Computed values

| Formula | Space group | Theory | Volume [Å³ per atom] |
|---|---|---|---|
| SrAgZn2Ge | Imm2 | r²SCAN | 21 |
| SrPdAl | No. 62 | r²SCAN | 23 |
| Rb₅TaS₄F₂ | No. 38 | r2SCAN+rVV10 | 31 |
| Tl₂PdF₅ | No. 123 | r²SCAN | 19 |